rev-vdW-DF2//r2SCAN+rVV10 run on Zr(NEtMe)4 adsorbed on α-cristobalite SiO2(101) with 4.9 Si-CH3 per nm², non-dissociative adsorption, θ = 0.61 nm⁻² (remark: not checked against measurements) finished: adsorbate binding energy Eb (more negative = stronger binding) = -0.57 eV
ωB97M-V//r2SCAN+rVV10 run on Si2H6 adsorbed on OH-terminated 4H-SiC(0001), with one OH on each top Si atom, non-dissociative adsorption, θ = 1.02 nm⁻² (remark: not checked against measurements; an idealized termination) finished: adsorbate binding energy Eb (more negative = stronger binding) = -0.33 eV
HSE06-D3//r2SCAN+rVV10 run on XeF2 on the rutile SnO2(110) facet, hydroxylated with 4.7 terminal and 4.7 bridging OH per nm², non-dissociative adsorption, θ = 0.78 nm⁻² (remark: not checked against measurements; depends on the slab's thickness) finished: adsorbate binding energy Eb (more negative = stronger binding) = -0.44 eV
HSE06-D3//r2SCAN+rVV10 run on ZnEt2 adsorbed on bare wurtzite ZnO(10-10), coverage 0.54 per nm², intact (remark: not checked against measurements; at best metastable, as a reacted form is lower in r2SCAN+rVV10) finished: adsorbate binding energy Eb (more negative = stronger binding) = -1.77 eV
rev-vdW-DF2 run on F adatom on Rh(111) precovered with 11.9 O atoms per nm², supercell area of 1.01 nm² (remark: this method missed its lab check on clean surfaces) finished: adsorption energy ΔE_ads (exothermic negative) = -3.24 eV, change in adsorbate binding energy from the clean surface (positive = weakened, negative = strengthened) = 0.53 eV
RPBE//rev-vdW-DF2 run on adsorbed SiCl2F2 on Si-terminated C54-TiSi2(111) (remark: the same calculation in rev-vdW-DF2 missed its lab check) finished: adsorption energy ΔE_ads (exothermic negative) = 0.17 eV, ΔEf [HF(g)/SiH4(g)/HCl(g)/H2(g) reference] = -3.52 eV
optB88-vdW//rev-vdW-DF2 run on CpH adsorbed on Si-terminated ZrSi2(021) (axes c < a < b) (remark: the same calculation in rev-vdW-DF2 missed its lab check) finished: adsorption energy ΔE_ads (exothermic negative) = -1.44 eV, formation energy (reference species: CH4(g), H2(g)) = 4.53 eV
optB88-vdW//rev-vdW-DF2 run on SiCl2 adsorbed on δ-Ni2Si(100) (b < a < c setting) with Ni termination (remark: the same calculation in rev-vdW-DF2 missed its lab check) finished: adsorption energy ΔE_ads (exothermic negative) = -2.56 eV, formation energy (gas-phase references: HCl, SiH4, H2) = -2.81 eV
r2SCAN+rVV10//rev-vdW-DF2 run on adsorbed cyclo[CH2CH2CH2CHCH] on the Si-terminated Mo5Si3(110) surface (remark: the same calculation in rev-vdW-DF2 missed its lab check) finished: adsorption energy ΔE_ads (exothermic negative) = -1.70 eV, formation energy (reference species: CH4(g), H2(g)) = 3.72 eV
HSE06-D3//r2SCAN+rVV10 run on atomic oxygen on chlorine-terminated germanium (111) with one chlorine per top-layer germanium atom, θ = 0.80 nm⁻² (remark: not checked against measurements; a bond of the surface opens) finished: adsorbate binding energy Eb (more negative = stronger binding) = -4.08 eV, adsorption energy relative to ½ O2 = -1.37 eV
ωB97M-V//r2SCAN+rVV10 run on Si0.5Ge0.5(100)-(2×1) with Cl-capped dimers (one Cl per dimer atom) and adsorbed CO2, non-dissociative adsorption, θ = 0.82 nm⁻² (remark: not checked against measurements; one random arrangement of the alloy) finished: adsorbate binding energy Eb (more negative = stronger binding) = -0.15 eV
r2SCAN+rVV10//rev-vdW-DF2 run on surface-bound SiH2I2 on silicon-terminated NbSi2(10-12) (remark: the same calculation in rev-vdW-DF2 missed its lab check; an adsorbate has partly split; some starts fell apart, so it may be short-lived) finished: adsorption energy ΔE_ads (exothermic negative) = -1.60 eV, formation energy (gas-phase references: HI, SiH4, H2) = -3.01 eV
r2SCAN+rVV10 run on NEtMe2 adsorbed on hydroxylated α-Al2O3(0001), with 15.3 bridging OH per nm², non-dissociative adsorption, θ = 0.73 nm⁻² (remark: not checked against measurements) finished: adsorbate binding energy Eb (more negative = stronger binding) = -0.73 eV
RPBE//rev-vdW-DF2 run on Ru(tmm)(CO)3 adsorbed on Ru(0001) precovered with 7.5 H per nm², 1.59 nm² cell, tmm: trimethylenemethane (remark: the same calculation in rev-vdW-DF2 missed its lab check on clean surfaces; an adsorbed state may be short-lived) finished: adsorption energy ΔE_ads (exothermic negative) = -0.71 eV, change in adsorbate binding energy from the clean surface (positive = weakened, negative = strengthened) = 0.36 eV
rev-vdW-DF2 run on Br adatom on Mo(110) precovered with 8.9 C atoms per nm², supercell area of 1.12 nm² (remark: this method missed its lab check on clean surfaces; the surface itself rearranges; the layer rearranges into a lower form than its reference; the layer has a lower arrangement that the search missed; may include a further rebuilding of the surface) finished: adsorption energy ΔE_ads (exothermic negative) = -4.17 eV, change in adsorbate binding energy from the clean surface (positive = weakened, negative = strengthened) = -0.12 eV
optB88-vdW//rev-vdW-DF2 run on surface-bound CH3NCH2 on silicon-terminated Mo3Si(110) (remark: the same calculation in rev-vdW-DF2 missed its lab check) finished: adsorption energy ΔE_ads (exothermic negative) = -1.66 eV, formation energy (gas-phase references: CH4, NH3, H2) = 1.39 eV